Simulation summary

Within r2SCAN, Al at the Σ9 symmetric tilt GB in bcc Mo with boundary plane (114) and tilt axis [1-10] (1.19 solute atoms per nm²) (remark: this method missed its lab check) is found to have a ΔE_seg of the lowest-energy segregation site vs. the most stable bulk Mo site (negative = favourable) of -0.46 eV.